Computed values

BaMg2Ge2 [I4/mmm] by DFT (r2SCAN) (remark: doubtful) → e-ph resistivity at 300 K (I ∥ ab) 68.72 micro-ohm cm, phonon-limited electrical resistivity ρ_c at 300 K 61.26 micro-ohm cm, EPC constant λ 0.230, mean free path l_e of conduction electrons at 300 K 10.58 nm
TaW4Nb [P-3m1] by DFT (r2SCAN) → e-ph resistivity at 300 K (I ∥ ab) 4.093 micro-ohm cm, phonon-limited electrical resistivity ρ_c at 300 K 4.345 micro-ohm cm, EPC constant λ 0.195, mean free path l_e of conduction electrons at 300 K 22.70 nm
Ti6AlSiC4 [P-6m2] by DFT-PBEsol → e-ph resistivity at 300 K (I ∥ ab) 17.84 micro-ohm cm, phonon-limited electrical resistivity ρ_c at 300 K 64.59 micro-ohm cm, EPC constant λ 0.253, mean free path l_e of conduction electrons at 300 K 9.671 nm
Ru6Ge2Si [P-6] by DFT-PBEsol (remark: doubtful) → e-ph resistivity at 300 K (I ∥ ab) 291.6 micro-ohm cm, phonon-limited electrical resistivity ρ_c at 300 K 117.0 micro-ohm cm, EPC constant λ 0.858, mean free path l_e of conduction electrons at 300 K 1.312 nm
Ti2HfC [P63/mmc], constrained to the Ti2AlC lattice by DFT-PBEsol → e-ph resistivity at 300 K (I ∥ ab) 24.32 micro-ohm cm, phonon-limited electrical resistivity ρ_c at 300 K 40.93 micro-ohm cm, EPC constant λ 0.841, mean free path l_e of conduction electrons at 300 K 6.109 nm
Ca2PdCuP2 [P-6m2] by DFT (r2SCAN) → e-ph resistivity at 300 K (I ∥ ab) 14.28 micro-ohm cm, EPC constant λ 0.275, mean free path l_e of conduction electrons at 300 K 12.81 nm
BaLaAu2Zn2 [P-3m1] by DFT (r2SCAN) → e-ph resistivity at 300 K (I ∥ ab) 21.56 micro-ohm cm, phonon-limited electrical resistivity ρ_c at 300 K 67.84 micro-ohm cm, EPC constant λ 0.407, mean free path l_e of conduction electrons at 300 K 6.497 nm
WPtAl [P4/nmm] by DFT-PBEsol → e-ph resistivity at 300 K (I ∥ ab) 10.52 micro-ohm cm, phonon-limited electrical resistivity ρ_c at 300 K 31.01 micro-ohm cm, EPC constant λ 0.403, mean free path l_e of conduction electrons at 300 K 11.36 nm